{"compound": "Mg-Sr compound Mg3Sr", "space_group": "Fm-3m", "method": "PBEsol", "incompressibility [GPa]": 28}
{"compound": "Mg-Ca compound Mg3Ca", "space_group": "Fm-3m", "method": "PBEsol", "incompressibility [GPa]": 32}